DFT results

4H-silicon carbide (P6_3mc), F_C-V_C complex, on the quasi-cubic site of C and the quasi-cubic site of C, net spin 0 μB at charge +3 and 1 μB at charge +2, in a metastable form at charge +3 / HSE06 / offset ΔQ of the potential energy curve minima for charge states +3 and +2 1.54 amu^½ Å / max. atomic displacement, +3/+2 0.19 angstrom
V_Ga near the interface of SiO2 on polar GaN surfaces, 0.6 Å into the GaN from interface 1, the Ga face, (0001), of GaN against SiO2, at a site bonded to 3 N + 1 O / HSE06 (remark: one site in one model; includes a wider rearrangement of the stack; not converged with the cell's size; this method missed its lab check; includes rebonding) / total mass-weighted displacement, +3/+1 14.4 amu^½ Å
alpha-quartz silica (P3_221), Ag_Si center, net spin 0 μB at charge -1 and 1 μB at charge -2 / DD-r²SCAN / offset ΔQ of the potential energy curve minima for charge states -1 and -2 9.91 amu^½ Å / max. atomic displacement, -1/-2 0.72 angstrom
beta-silicon nitride (P6_3/m), C_N-V_N complex, on the N site with 3 Si neighbours at a mean 1.73 Å and the N site with 3 Si neighbours at a mean 1.74 Å, net spin 1 μB at charge -1 and 0 μB at charge -2, in a metastable form at charge -2 / DD-r²SCAN (remark: the pair isn't bound at some charges) / offset ΔQ of the potential energy curve minima for charge states -1 and -2 2.54 amu^½ Å / max. atomic displacement, -1/-2 0.35 angstrom
cassiterite (tin dioxide), Os_Sn center, net spin 3 μB at charge +1 and 2 μB at charge 0 / r²SCAN / offset ΔQ of the potential energy curve minima for charge states +1 and 0 1.41 amu^½ Å / max. atomic displacement, +1/0 0.06 angstrom
C (Fd-3m), W on C's site, net spin 0 μB at charge -2 and 1 μB at charge -3 / r²SCAN (remark: an unsure charge correction; one charge would lose its carrier to a band) / offset ΔQ of the potential energy curve minima for charge states -2 and -3 2.09 amu^½ Å / max. atomic displacement, -2/-3 0.14 angstrom
alpha-Al2O3 (R-3c), Au on Al's site, net spin 1 μB at charge +1 and 2 μB at charge 0 / DD-r²SCAN / offset ΔQ of the potential energy curve minima for charge states +1 and 0 1.84 amu^½ Å / max. atomic displacement, +1/0 0.13 angstrom
GaN (gallium nitride), Cd_Ga-Zn_Ga complex, net spin 2 μB at charge 0 and 1 μB at charge -1 / HSE06 / offset ΔQ of the potential energy curve minima for charge states 0 and -1 1.34 amu^½ Å / max. atomic displacement, 0/-1 0.08 angstrom